CaCrIn$_{5}$ (#123) / r²SCAN / μ_0M_s 0.24 T / spin polarization ratio at the Fermi level -2 %
NbFe4Ni (F-43m) / r²SCAN / μ_0M_s 1.39 T / spin polarization ratio at the Fermi level -25 %
AcNpHfO$_{6}$ (#163) / r²SCAN+U / μ_0M_s 0.16 T
Co$_{4}$Zn (#87) / r²SCAN / μ_0M_s 1.44 T / spin polarization ratio at the Fermi level -54 %
EuAt2·2H2O (C2/c) / r²SCAN / μ_0M_s 0.50 T
Sc$_{5}$In$_{2}$Bi$_{2}$ (#64) / r²SCAN+rVV10 / μ_0M_s 0.043 T / spin polarization ratio at the Fermi level 27 %
Tl6PuBr8 (P-31m) / r²SCAN+U / μ_0M_s 0.13 T
Cs4PaSe4 (I-42m) / r²SCAN+rVV10 / μ_0M_s 0.029 T
MgNiAu$_{6}$ (#123) / r²SCAN / μ_0M_s 0.020 T / spin polarization ratio at the Fermi level -7 %
NiVSe$_{2}$ (#11) / r²SCAN / μ_0M_s 0.17 T / spin polarization ratio at the Fermi level 80 %
Ni$_{2}$Cu (#63) / r²SCAN / μ_0M_s 0.44 T / spin polarization ratio at the Fermi level -73 %
Sr2TiF7 (P21/c) / r²SCAN+U / μ_0M_s 0.087 T
Eu$_{2}$BiH (#129) / r²SCAN+rVV10 / μ_0M_s 1.60 T / spin polarization ratio at the Fermi level 100 %
KVCl$_{4}$ (#141) / r²SCAN+U+rVV10 / μ_0M_s 0.12 T
NaCa$_{2}$PuBr$_{8}$ (#10) / r²SCAN+U / μ_0M_s 0.15 T
La3In4 (Immm) / r²SCAN / μ_0M_s 0.043 T / spin polarization ratio at the Fermi level 20 %
Ni9RhPt2 (P4/mmm) / r²SCAN / μ_0M_s 0.76 T / spin polarization ratio at the Fermi level -75 %
Ta$_{2}$WFe (#123) / r²SCAN / μ_0M_s 0.19 T / spin polarization ratio at the Fermi level 23 %
Ca$_{2}$Ni$_{15}$Al$_{2}$ (#166) / r²SCAN / μ_0M_s 0.29 T / spin polarization ratio at the Fermi level -47 %
Fe$_{3}$Co$_{2}$Ir (#65) / r²SCAN / μ_0M_s 2.22 T / spin polarization ratio at the Fermi level -55 %
TlCeMgBr$_{6}$ (#163) / r²SCAN+U / μ_0M_s 0.036 T
Rb2UPuSe4 (P2/m) / r²SCAN+rVV10 / μ_0M_s 0.37 T / spin polarization ratio at the Fermi level 100 %
ThPaO$_{4}$ (#166) / r²SCAN / μ_0M_s 0.14 T / spin polarization ratio at the Fermi level 100 %
Sc$_{5}$Mg$_{4}$Au (#123) / r²SCAN / μ_0M_s 0.015 T / spin polarization ratio at the Fermi level -1 %
HfNbTe$_{4}$ (#12) / r²SCAN+rVV10 / μ_0M_s 0.034 T / spin polarization ratio at the Fermi level 25 %
PuRhIrGe$_{2}$ (#119) / r²SCAN / μ_0M_s 0.72 T / spin polarization ratio at the Fermi level 30 %
Ba7In2P (C2/c) / r²SCAN / μ_0M_s 0.024 T / spin polarization ratio at the Fermi level -36 %
CsCaNpBr6 (P-31c) / r²SCAN+U / μ_0M_s 0.12 T
CrFeRh$_{2}$ (#119) / r²SCAN / μ_0M_s 0.21 T / spin polarization ratio at the Fermi level 18 %
Mn$_{2}$Fe$_{21}$B$_{6}$ (#225) / r²SCAN / μ_0M_s 1.61 T / spin polarization ratio at the Fermi level -29 %
Ni$_{2}$Pt (#42) / r²SCAN / μ_0M_s 0.63 T / spin polarization ratio at the Fermi level -72 %
MnTa$_{3}$(PO$_{4}$)$_{6}$ (#1) / r²SCAN+U / μ_0M_s 0.098 T